Within r2SCAN+U, CrMoO₄ in P4̄2₁m is found to have a total magnetic moment per atom of 0.67 Bohr magnetons per atom. Within r2SCAN+U, K₂Co₂F₉ in P3m1 (remark: the magnetic order is undecided) is found to have a total magnetic moment per atom of 0.38 Bohr magnetons per atom. Within r2SCAN meta-GGA, LaGd2Pt2 in R-3 is found to have a total magnetic moment per atom of 0.00 Bohr magnetons per atom. Within r2SCAN+U, iron vanadate in Cmmm is found to have a total magnetic moment per atom of 0.00 Bohr magnetons per atom. Within HSE06 hybrid DFT, Sc2(BO3)F3 in R32 is found to have a total magnetic moment per atom of 0.00 Bohr magnetons per atom. Within r2SCAN meta-GGA, K₂MnTiSe₄ in I4̄ is found to have a total magnetic moment per atom of 0.00 Bohr magnetons per atom. Cs2AgAsSe4 in Fddd was studied in r2SCAN+rVV10, where its total magnetic moment per atom equals 0.00 Bohr magnetons per atom. Within r2SCAN+rVV10, La₂CI₂ in P2/m is found to have a total magnetic moment per atom of 0.00 Bohr magnetons per atom. Ruddlesden-Popper Sr2TiO4 in I4/mmm was studied in r2SCAN+U, where its total magnetic moment per atom equals 0.00 Bohr magnetons per atom. Sr2Ni3F12 in R-3 was studied in r2SCAN+U (remark: the magnetic order is undecided), where its total magnetic moment per atom equals 0.24 Bohr magnetons per atom. silica in I4/mcm was studied in r2SCAN meta-GGA, where its total magnetic moment per atom equals 0.00 Bohr magnetons per atom. Within r2SCAN+U, K2Cr3SbO8 in P-1 is found to have a total magnetic moment per atom of 0.00 Bohr magnetons per atom. Within r2SCAN meta-GGA, tantalum borate in P4/nbm is found to have a total magnetic moment per atom of 0.00 Bohr magnetons per atom. BaAgBi in P6₃/mmc was studied in HSE06 hybrid DFT, where its total magnetic moment per atom equals 0.00 Bohr magnetons per atom. Within r2SCAN meta-GGA, RaAc₂O₄ in I4̄2d is found to have a total magnetic moment per atom of 0.00 Bohr magnetons per atom. BiAuSCl₂ in Cmcm was studied in r2SCAN+D3, where its total magnetic moment per atom equals 0.00 Bohr magnetons per atom. YMnBr in P3̄m1 was studied in r2SCAN+rVV10, where its total magnetic moment per atom equals 0.00 Bohr magnetons per atom. BaAu2Ge2 in P4/nmm was studied in r2SCAN meta-GGA, where its total magnetic moment per atom equals 0.00 Bohr magnetons per atom. Within r2SCAN meta-GGA, Sc₂Ir₃Si₅ in C2/c is found to have a total magnetic moment per atom of 0.00 Bohr magnetons per atom. Within r2SCAN meta-GGA, LuIr₃B in Pm3̄m is found to have a total magnetic moment per atom of 0.00 Bohr magnetons per atom. CuPtAsS₃ in P2₁ was studied in r2SCAN meta-GGA, where its total magnetic moment per atom equals 0.00 Bohr magnetons per atom. Within HSE06 hybrid DFT, CsCl-type thallium fluoride in Pm3̄m is found to have a total magnetic moment per atom of 0.00 Bohr magnetons per atom. Within r2SCAN meta-GGA, Mn₄Ni₅Sb₄ in P4̄3m is found to have a total magnetic moment per atom of 1.30 Bohr magnetons per atom. Within r2SCAN+rVV10, LiBe₂(BO₃)F₂ in P1 is found to have a total magnetic moment per atom of 0.00 Bohr magnetons per atom.